Calculated properties

1. bare Cu(111) slab, reaction [C4H9S]* + HfCpCl3 → Cl* + [C4H9S]Hf(C5H5)Cl2 (HfCpCl3 = trichloro(cyclopentadienyl)hafnium) at a full inhibitor layer of butanethiol (bound by BuSH → C4H9S* + ½ H2; 6.1 per nm²), less one molecule per cell,, 1.48 nm² supercell: rev-vdW-DF2//r²SCAN+rVV10 (remark: not checked against measurements) ΔEr for non-interacting reactants going to non-interacting products 0.59 eV
2. amorphous InGaZnO4 cooled from the melt at 3 K/ps, Zn atom (bonded to 4 O; 3.26 Å from the defect) at an O vacancy holding one H (charge -1; as H on metal; the missing O was bonded to 2 Ga and 1 Zn; nearest metals Ga at 1.6 Å, Zn at 1.7 Å, Ga at 2.1 Å, Ga at 3.1 Å and Zn at 3.5 Å): r²SCAN (remark: not checked against measurements; a learned potential made the glass; it may ionize in a larger cell; metals trap two of the electrons, and in HSE06 such forms are almost never as stable as charge +1; without the cell's charged background, about 0.2 eV higher per unit of positive charge; with the core hole its sign may differ) Zn 1s XPS binding energy shift (initial-state approximation) referenced to the mean of all Zn sites in the defect-free film 0.12 eV, initial-state contribution to the Zn 1s binding energy shift, referenced to the same atom with no defect present -0.01 eV
3. RuY3 (No. 62), r²SCAN meta-GGA geometry, axes labelled b, a, c from longest to shortest: PBEsol + Boltzmann transport with a constant mean free path (remark: not checked against measurements) orbital contribution to the transverse MR ratio (3-axis avg., B·λ = 100 T·nm) 4.5 %, orbital contribution to the transverse MR ratio (3-axis avg., B·λ = 1000 T·nm) 100 %, longitudinal orbital magnetoresistance Δρ/ρ at Bℓ = 100 T nm, averaged over three axes 2.5 %, longitudinal orbital magnetoresistance Δρ/ρ at Bℓ = 1000 T nm, averaged over three axes 42 %
4. NH2/NH-terminated β-Si3N4(0001) (6.0 NH2/nm², 6.0 NH/nm²), etch step (*N)SnF3 + H2O(g) → *NH + SnF3(OH)(g) (H2O breaking the last Sn-N back bond; once the site has reacted with 2 HF; Sn in place of the reacting Si atom; the site also has a dative bond to *NH; the site also has a dative bond to *NH2), 1.50 nm² surface cell: r²SCAN+rVV10 (remark: this method missed its lab check on barriers) E_act (adsorbed reactants → TS) 1.35 eV, energy of the transition state with respect to the infinitely separated reactants 0.79 eV, reverse activation energy relative to the adsorbed products 1.76 eV, max(E_later − E_earlier) over all pairs of states on the reaction pathway, desorption included 2.61 eV
5. beta-Ga2O3 (C2/m), Hg on Ga's site, on the Ga site with 6 O neighbours at a mean 2.00 Å, net spin 2 μB at charge +1 and 1 μB at charge 0: HISS (remark: the host also self-traps holes; such values missed their lab check) Eem for hole capture at q = 0 (vertical, if radiative) 0.63 eV, E_abs for hole photoemission to the valence band from q = +1 (vertical) 2.49 eV
6. CH3C(CH2)OH on Ir(111): rev-vdW-DF2 nearest surface Ir distance from adsorbate C 2.12 angstrom, nearest surface Ir distance from adsorbate O 2.23 angstrom, maximum C-C bond length within the adsorbate 1.51 angstrom, intramolecular C–O bond length of the adsorbed species 1.49 angstrom
7. antiparallel bilayer of SnS2 on ZrS2 in AbC CbA stacking, stacking order: bottom → top, anions: uppercase, in-plane lattices: strained to match: HSE06-D3(BJ) on r²SCAN+rVV10 geometries (remark: not checked against measurements; sensitive to the layer spacing, which this method didn't relax) total energy relative to the AbC AcB stacking 111.19 meV per unit cell
8. Nb substituting for W in an isolated 2H-WSe2 monolayer biaxially stretched by 2%: r²SCAN+rVV10 (remark: a lower bound, as the guest's own compounds aren't counted; not checked against measurements) neutral dopant formation energy in W-rich conditions with bcc Nb as the dopant reference -1.11 eV, neutral dopant formation energy in Se-rich conditions with bcc Nb as the dopant reference -2.69 eV
9. the aqueous cleavage of the Si-O bond of Si(OSiH3)(CH3)2-OSiH3 (a cluster model of a low-k organosilicate) by HF with H3O⁺, 3 further explicit waters, etchant at 1 mol/L, its parts already together, direct path with no adduct: r²SCAN-D4/SMD//B3LYP-D4 (remark: this method missed its lab check) ΔG‡ at 25 °C (maximum rise in G from the reactants or any prior minimum) 77.9 kJ mol⁻¹, log10 k (Eyring, per bond, k in s⁻¹, 25 °C, 1 M preassociated etchant) -0.8
10. a-Al2O3 with a surface OH coverage of 7.2 per nm², reaction Mo(CO)6 → Mo(CO)5* + CO at a full inhibitor layer of benzenethiol (bound by PhSH + OH* → C6H5S* + H2O; 2.7 per nm²), less one molecule per cell,, 1.11 nm² supercell: r²SCAN+rVV10 (remark: one patch of a glass that a learned potential made; the slab has a lower form) transition-state Bader charge of the reacting O atom -1.43 e, transition-state Bader charge of the reacting Mo atom 1.45 e, transition-state Bader charge of the reacting C atom 1.12 e
11. C dangling bond (backed by three Si) with added OH near the interface of SiO2 on the polar faces of 4H-SiC, C-face (000-1) 4H-SiC under study at interface 2 with SiO2, defect depth 0.9 Å in the 4H-SiC: r²SCAN (remark: one site in one model; the site was built around H, so may be tight; a lower structure may be missing; not checked against measurements) passivation reaction energy (negative if exothermic) exchanging atoms with O2 molecules and H2 molecules (Fermi level at mid-gap of 4H-SiC) -2.79 eV, passivation reaction energy (negative if exothermic) from H2O, releasing 1/2 H2 (Fermi level at mid-gap of 4H-SiC) -0.30 eV
12. gas-phase abstraction pathway from SiF4 + CH3 to SiF3 + CH3F: ωB97X-D3(BJ) distance between the newly bonded C and F atoms in the second product 1.39 angstrom, C–F Mayer bond order in the second product (new bond) 0.86, q(C) (Hirshfeld, second product) -0.01 e
13. electron-induced dipolar dissociation of gaseous SeO2Br2 into Br⁻ and rearranged SeO2Br⁺: B2GP-PLYP-D3(BJ)//ωB97X-D3(BJ) (remark: not checked against measurements) Eth (thermochemical, 0 K) 7.17 eV
14. TiN (100), bare, reaction Ru(tmm)(CO)3 → Ru(tmm)(CO)2* + CO* (Ru(tmm)(CO)3 = tricarbonyl(trimethylenemethane)ruthenium) at a full inhibitor layer of pyridine (bound by pyridine → C5H4N* + ½ H2; 4.5 per nm²), less one molecule per cell,, 1.78 nm² surface unit cell, gas-phase pressure of 10 Pa: transition-state theory on r²SCAN+rVV10 (remark: not checked against measurements; with estimated vibrations) Arrhenius activation energy of the reaction from the adsorbed state at 250 °C 1.80 eV, log10 of the frequency factor for reaction of the adsorbed molecule in s⁻¹ at 250 °C 11.3, common logarithm of the forward reaction rate coefficient (per second, from the adsorbed state) at 250 °C -6.0, log10 of the back-reaction rate constant in s⁻¹ at 250 °C 0.6, log10 of the gross forward rate per site in s⁻¹ at 250 °C, not corrected for the reverse reaction -15.9
15. SeSn3Zr5 (No. 193), crystal structure from r2SCAN: LAK ballistic-limit conductance per cross-sectional area, current crossing the (0001) plane 0.280 ×10¹⁵ S/m², ballistic-limit conductance per cross-sectional area, current crossing the (10-10) plane 0.170 ×10¹⁵ S/m², ballistic-limit conductance per cross-sectional area, current crossing the (11-20) plane 0.174 ×10¹⁵ S/m², ballistic-limit conductance per cross-sectional area, current crossing the (10-11) plane 0.246 ×10¹⁵ S/m²
16. reaction [PtCl(H2O)3]⁺(aq) ⇌ [PtCl(OH)(H2O)2](aq) + H⁺(aq): ωB97M-V/C-PCM//B3LYP-D4 with no outer waters and a literature proton hydration energy (remark: the same calculation in ωB97M-V/SMD missed its lab check) pKa value at 25 °C -3.1
17. amorphous In-Al-Zn-O (In:Al:Zn = 1:1:1): r²SCAN (remark: a learned potential made the glass; not checked against measurements) share of linked metal-oxygen polyhedra that share a corner 82 %, share of linked metal-oxygen polyhedra that share an edge 18 %, share of linked metal-oxygen polyhedra that share a face 0 %
18. GeNiY (No. 62), r2SCAN-relaxed structure, b < a < c: HSE ballistic-limit conductance per cross-sectional area, current crossing the (001) plane 0.376 ×10¹⁵ S/m², ballistic-limit conductance per cross-sectional area, current crossing the (100) plane 0.425 ×10¹⁵ S/m², ballistic-limit conductance per cross-sectional area, current crossing the (010) plane 0.589 ×10¹⁵ S/m², ballistic-limit conductance per cross-sectional area, current crossing the (110) plane 0.547 ×10¹⁵ S/m², ballistic-limit conductance per cross-sectional area, current crossing the (101) plane 0.408 ×10¹⁵ S/m², ballistic-limit conductance per cross-sectional area, current crossing the (011) plane 0.553 ×10¹⁵ S/m²
19. amorphous In-Ga oxide (In:Ga = 2:1), O vacancy (charge +1; the missing O was bonded to 2 In and 1 Ga; nearest metals In at 1.8 Å, In at 2.1 Å, Ga at 2.6 Å, Ga at 3.2 Å and Ga at 3.4 Å): r²SCAN (remark: not checked against measurements; a learned potential made the glass; this form is never the stable one in HSE06) standard deviation of the complete electron paramagnetic resonance line shape from hyperfine coupling to indium, gallium and hydrogen nuclei 429.1 mT, residual In, Ga and H hyperfine-induced ESR width without the dominant nucleus (SD of the full spectrum about its centre) 49.1 mT, unpaired-spin participation ratio relative to the cell size (about 180 atoms) 0.037
20. clean Si(001)-2×1, strained by −3.0% in its plane, neutral Ge atom on Si's site, 2.22 nm² cell: r²SCAN+rVV10 average Ge–host bond length in the topmost atomic layer 2.44 angstrom, avg. Ge-host bond length (Ge in atomic layer 2) 2.39 angstrom, mean length of the Ge atom's bonds to the host (in the third atomic layer (between the dimer rows)) 2.38 Å, mean length of the Ge atom's bonds to the host (in the third atomic layer (under a dimer row)) 2.38 Å, mean length of the Ge atom's bonds to the host (in the fourth atomic layer (between the dimer rows)) 2.38 Å, mean length of the Ge atom's bonds to the host (in the fourth atomic layer (under a dimer row)) 2.35 Å
21. monoclinic (P21/c) HfO2, clamped to the polar phase's (011) plane at 0% biaxial strain, in its own lowest orientation: r²SCAN+rVV10 (remark: not checked against measurements) shortest edge length of the pseudo-cubic unit cell 5.080 angstrom, intermediate pseudocubic lattice parameter 5.231 angstrom, largest of the three pseudocubic cell lengths 5.384 angstrom
22. elementary step C2H6* → 2CH3* on the Ru(0001) surface: harmonic transition-state theory on r²SCAN+rVV10//rev-vdW-DF2 (remark: the same calculation in rev-vdW-DF2 missed its lab check on barriers) log10 of the forward rate coefficient in s⁻¹ at 200 °C -8.4, log10 of the forward rate coefficient in s⁻¹ at 300 °C -4.9, log10 of the forward rate coefficient in s⁻¹ at 400 °C -2.5, log10 kb (s⁻¹ per site, unit coverages) at 300 °C -10.5, base-10 logarithm of the reactive sticking coefficient at 300 °C -16.0
23. gas-phase electron–SiF2Cl2 collision process yielding the SiFCl2⁺ fragment ion, a neutral F atom and 2 free electrons: PBE0-D3(BJ)//ωB97X-D3(BJ) (remark: not checked against measurements) Eth (thermochemical, 0 K) 14.74 eV
24. O site occupied by C in a stack of amorphous SiO2 between two TaN(001) contacts with an extra 4.0 O per nm², N = 8.0×10¹³ cm⁻², 2.3 Å from the electrode's outermost plane at interface 1, site with 1 Si and 1 Ta bonds: r²SCAN (remark: one site in one model; not checked against measurements) formation energy E_form at the metal electrode's Fermi level (chemical potentials from graphite and the O2 molecule) 6.11 eV